- cubic diamond (carbon), La_C center, at the chemical-potential limit giving the lowest formation energy, Δμ(La) = -1.17 eV, Δμ(C) = 0.12 eV (elemental references): r2SCAN with HSE06 band edges (remark: not converged with the cell's size; the defect may not keep this charge in a larger cell; an unsure finite-size correction; not checked against measurements) formation energy at the VBM for charge state +3 20.15 eV
- ZnInGaO4 (indium gallium zinc oxide) (R3m), Zr_Zn center, at the chemical-potential limit giving the lowest formation energy, Δμ(Zr) = -5.1 eV, Δμ(Zn) = -0.21 eV (elemental references): r2SCAN with HSE06 band edges (remark: not checked against measurements) formation energy at the VBM for charge state +2 -4.70 eV, defect formation energy at mid-gap -1.67 eV
- AsGeSe (Pnna), O_i center, best-case growth conditions for incorporation, μ_O = -2.69 eV with the elemental standard state as zero: r2SCAN+rVV10 with HSE06 band edges (remark: a lower state may be missing; not checked against measurements) formation energy at the VBM for charge state 0 1.80 eV, formation energy at the VBM for charge state -1 4.02 eV, formation energy at the VBM for charge state -2 5.64 eV, defect formation energy at mid-gap 1.80 eV
- ordered Hf0.5Zr0.5O2 (P-1), P_O center, ordered alloy, Wyckoff position 2i with 1 Hf, 2 Zr and 1 O neighbors at an average distance of 2.20 Å, chemical potentials of the pure elements: HSE06 (remark: an unsure finite-size correction; not checked against measurements) formation energy at the VBM for charge state +5 -6.64 eV
- zinc-blende silicon carbide, W_i center, best-case growth conditions for incorporation, μ_W = -0.15 eV with the elemental standard state as zero: r2SCAN with HSE06 band edges (remark: a lower state may be missing; an unsure finite-size correction; not checked against measurements) formation energy at the VBM for charge state +4 6.79 eV, formation energy at the VBM for charge state +3 7.19 eV
- CuAu-I Ga0.5Al0.5As, W_i center, ordered alloy, under the most favorable growth conditions for the defect, Δμ_W = 0 eV relative to the elemental phase: r2SCAN with HSE06 band edges (remark: a lower state may be missing; an unsure finite-size correction; not checked against measurements) formation energy at the VBM for charge state +3 3.26 eV
- 2H-molybdenum ditelluride (P63/mmc), Zn_i center, best-case growth conditions for incorporation, μ_Zn = -0.71 eV with the elemental standard state as zero: r2SCAN+rVV10 with HSE06 band edges (remark: a lower state may be missing; not checked against measurements) formation energy at the VBM for charge state +2 0.97 eV, formation energy at the VBM for charge state +1 1.46 eV, formation energy at the VBM for charge state 0 2.36 eV, defect formation energy at mid-gap 2.06 eV
- cubic indium(III) phosphide (F-43m), K_In center, at the chemical-potential limit giving the lowest formation energy, Δμ(K) = -0.86 eV, Δμ(In) = -0.34 eV (elemental references): r2SCAN+rVV10 with HSE06 band edges (remark: not converged with the cell's size; not checked against measurements) formation energy at the VBM for charge state 0 3.48 eV
- 2H-tungsten disulphide (P63/mmc), Pd_W center, at the chemical-potential limit giving the lowest formation energy, Δμ(Pd) = -0.85 eV, Δμ(W) = -2.56 eV (elemental references): r2SCAN+rVV10 with HSE06 band edges (remark: the defect may not keep this charge in a larger cell; not checked against measurements) formation energy at the VBM for charge state +2 3.83 eV, formation energy at the VBM for charge state -3 7.34 eV, formation energy at the VBM for charge state -4 9.28 eV
- zinc-blende Ge0.5Si0.5 (F-43m), Br_Ge center, at the chemical-potential limit giving the lowest formation energy, Δμ(Br) = -1.15 eV, Δμ(Ge) = 0 eV (elemental references): r2SCAN with HSE06 band edges (remark: not converged with the cell's size; not checked against measurements) formation energy at the VBM for charge state -1 5.80 eV, formation energy at the VBM for charge state -2 7.01 eV
- alpha-silicon nitride, Ag_Si center, 6c site, 4 N neighbors, mean distance 1.74 Å, chemical potentials giving the lowest formation energy: Δμ(Ag) = 0 eV, Δμ(Si) = -1.6 eV (elemental references): r2SCAN with HSE06 band edges (remark: not converged with the cell's size; an unsure finite-size correction; not checked against measurements) formation energy at the VBM for charge state -3 16.48 eV
- sinoite (disilicon dinitride oxide), Re_Si center, chemical potentials referenced to the elemental phases: HSE06 (remark: a hybrid suits this metal reservoir poorly; not checked against measurements) formation energy at the VBM for charge state -2 15.81 eV, formation energy at the VBM for charge state -3 21.38 eV, formation energy at the VBM for charge state -4 27.75 eV
- cassiterite (stannic oxide), P_Sn center, at the chemical-potential limit giving the lowest formation energy, Δμ(P) = -1.86 eV, Δμ(Sn) = -0.3 eV (elemental references): r2SCAN with HSE06 band edges + a hydrogenic model with r2SCAN's band mass (remark: not checked against measurements) formation energy at the VBM for charge state 0 3.23 eV
- A-lanthanum(III) oxide, Rh_La center, at the chemical-potential limit giving the lowest formation energy, Δμ(Rh) = 0 eV, Δμ(La) = -6.43 eV (elemental references): r2SCAN with HSE06 band edges (remark: an unsure finite-size correction; not checked against measurements) formation energy at the VBM for charge state +6 -3.46 eV
- bixbyite In2O3 (Ia-3), As on O's site, in the growth that favours it most, with chemical potentials relative to the elements of 0 eV for As and -2.57 eV for O: r2SCAN with HSE06 band edges (remark: not checked against measurements) formation energy at the VBM for charge state +2 -0.60 eV, formation energy at the VBM for charge state +1 0.98 eV, formation energy at the VBM for charge state -1 6.76 eV
- GaAl7N8 (Cm), Cd on Ga's site, an ordered alloy, in the growth that favours it most, with chemical potentials relative to the elements of 0 eV for Cd and -0.27 eV for Ga: r2SCAN with HSE06 band edges + a polaron self-interaction correction (remark: not converged with the cell's size; not checked against measurements) formation energy at the VBM for charge state 0 4.19 eV
- wurtzite AlN (P63mc), C on N's site, with the pure elements as reservoirs: HSE06 (remark: not checked against measurements) formation energy at the VBM for charge state -1 6.76 eV
- ZrSiO4 (I41/amd), In on Zr's site, in the growth that favours it most, with chemical potentials relative to the elements of -2.98 eV for In and -9.17 eV for Zr: r2SCAN with HSE06 band edges + a polaron self-interaction correction (remark: not checked against measurements) formation energy at the VBM for charge state 0 2.52 eV
- ferroelectric LiNbO3 (R3c), interstitial W, with the pure elements as reservoirs: HSE06 (remark: a lower state may be missing; the guest may have taken a host atom's site; a hybrid suits this metal reservoir poorly; not checked against measurements) formation energy at the VBM for charge state +5 -15.65 eV, formation energy at the VBM for charge state +3 -8.20 eV, formation energy at the VBM for charge state +2 -4.25 eV
- B4 zinc(II) oxide, Ag_Zn center, at the chemical-potential limit giving the lowest formation energy, Δμ(Ag) = 0 eV, Δμ(Zn) = -2.18 eV (elemental references): r2SCAN with HSE06 band edges + a polaron self-interaction correction (remark: not checked against measurements) formation energy at the VBM for charge state 0 2.09 eV, defect formation energy at mid-gap 2.09 eV
- argutite (germanium oxide), C_i center, best-case growth conditions for incorporation, μ_C = 0 eV with the elemental standard state as zero: r2SCAN with HSE06 band edges (remark: a lower state may be missing; not checked against measurements) formation energy at the VBM for charge state +3 -1.06 eV, formation energy at the VBM for charge state +2 0.13 eV, formation energy at the VBM for charge state 0 6.80 eV, defect formation energy at mid-gap 3.89 eV
- 3R-MoS2 (R3m), O on S's site, on the 3a site with 3 Mo neighbours at a mean 2.40 Å, in the growth that favours it most, with chemical potentials relative to the elements of -1.98 eV for O and -0.22 eV for S: r2SCAN+rVV10 with HSE06 band edges (remark: not checked against measurements) formation energy at the VBM for charge state 0 0.53 eV, defect formation energy at mid-gap 0.53 eV
- wurtzite beryllia, Mo_Be center, chemical potentials referenced to the elemental phases: HSE06 (remark: a hybrid suits this metal reservoir poorly; not checked against measurements) formation energy at the VBM for charge state 0 9.29 eV, formation energy at the VBM for charge state -1 16.11 eV, formation energy at the VBM for charge state -2 24.35 eV, formation energy at the VBM for charge state -3 32.82 eV
- alpha-GeSe (Pnma), Hf on Ge's site, in the growth that favours it most, with chemical potentials relative to the elements of -3.73 eV for Hf and 0 eV for Ge: r2SCAN+rVV10 with HSE06 band edges (remark: not checked against measurements) formation energy at the VBM for charge state +2 1.35 eV, formation energy at the VBM for charge state +1 2.12 eV, defect formation energy at mid-gap 2.71 eV